DFT results

Within DFT-HSE06, C4H6MnN6O3 in P21/c is found to have a calculated lowest direct bandgap of 4.86 eV.
C12H16Cl5N2Sb in P-1 was studied in r2SCAN+rVV10, where its calculated lowest direct bandgap equals 2.34 eV and its calculated band gap including spin-orbit coupling equals 2.34 eV.
Within r2SCAN+rVV10, Be(IO3)2 in C2/c is found to have a calculated lowest direct bandgap of 3.99 eV and a calculated band gap including spin-orbit coupling of 3.89 eV.
C11H15Cl6NO3 in P21 was studied in DFT-HSE06, where its calculated lowest direct bandgap equals 5.31 eV and its calculated band gap including spin-orbit coupling equals 5.31 eV.
Within DFT-r2SCAN, GaLaO8V2 in P-3m1 is found to have a calculated lowest direct bandgap of 3.87 eV.
CuLaSe2 in P21/c was studied in DFT-HSE06, where its calculated lowest direct bandgap equals 0.69 eV, its calculated band gap including spin-orbit coupling equals 0.65 eV and its calculated minimum vertical band gap in the presence of SOC equals 0.69 eV.
Br2ClCu4I in I-42m was studied in DFT-HSE06, where its calculated lowest direct bandgap equals 2.37 eV, its calculated band gap including spin-orbit coupling equals 2.28 eV and its calculated minimum vertical band gap in the presence of SOC equals 2.28 eV.
K2Cd2SnTe4 in C2/m was studied in DFT-HSE06, where its calculated lowest direct bandgap equals 1.73 eV, its calculated band gap including spin-orbit coupling equals 1.43 eV and its calculated minimum vertical band gap in the presence of SOC equals 1.69 eV.